Simulation summary

Na2CdF4 [Fd-3m]
functional: DFT (r2SCAN)
computed least direct gap: 4.66 eV

orthorhombic Y2Cu2Ge3 [Cmcm, orthorhombic]
functional: DFT (r2SCAN)
energy of formation: -0.68 eV/atom